compound, space group, case, theory, maximum principal value of the elastic dipole P_ij [eV]
Nb, Im3̄m, "interstitial O atom (Oᵢ), supercell with 108 lattice sites", DFT-r2SCAN, 12.2